ordered MnSe0.25Te0.75 (P4mm), biaxially strained by -0.5% in the (001) plane | PBE | largest single-site spin moment (m_max) 3.572 μ_B
TaVSr2O6 (I4/m) | r2SCAN | largest single-site spin moment (m_max) 1.770 μ_B